Calculated properties

bare Ru(0001), reaction C12H28NSi* → CH2* + C11H26NSi* at a full inhibitor layer of (dimethylamino)dimethyl(octyl)silane (bound by SiMe2(nOct)(NMe2) → SiC12H28N* + ½ H2; 1.9 per nm²), 1.57 nm² cell
functional: rev-vdW-DF2//r2SCAN+rVV10
remark: r2SCAN+rVV10 missed its lab check on layers' densities and losses; some of the layer's molecules broke further as it was packed; the products may lie far above their lowest places; the reference surface relaxed to a lower form
reaction energy (to the adsorbed products): 0.10 eV

Cu₂O(100) with 5.6 bridging OH per 100 Å² (model for the native oxide on copper), reaction Ru(cymene)(chd) → C16H21Ru* + H* (by C-H scission, and then H2O leaves to the gas, taking the surface's OH with it; Ru(cymene)(chd) = (1,3-cyclohexadiene)(p-cymene)ruthenium), 1.43 nm² cell
functional: optB88-vdW//r2SCAN+rVV10
remark: not checked against measurements; the gaseous product is hardly bound there
reaction energy (from the separated reactants to the adsorbed products): 0.10 eV